DFT results

formula & symmetry & method & remark & lowest zone-centre optic mode frequency (negative when imaginary) [cm⁻¹] \\
\hline
TiAg$_2$Sr$_2$Se$_5$ & C2/m & SevenNet-l3i5 (machine-learned potential) & - & -95.51 \\
Ti$_2$TaSi$_3$C$_6$ & P3m1 & PET-OMat-S (machine-learned potential) & - & 55.00 \\
Cd2Zn3STe4 & R3m & DFT-PBEsol & - & 23.53 \\
AlPt$_4$Fe$_3$ & Pmmm & DFT-PBEsol & - & 56.64 \\
Sr2AuGa & Amm2 & MACE-MPA-0 (machine-learned potential) & doubtful: it relaxed to a cell whose proportions differ from the given one's by over 8% & 67.72 \\
CrTiSb & Pnma & DFT-r2SCAN & doubtful & 57.17 \\
Sc3CoGaAl2SnGe & Ima2 & PET-OMat-S (machine-learned potential) & - & 96.90 \\
AlScN$_2$ & R$\bar{3}$m & DFT-r2SCAN & - & 222.3 \\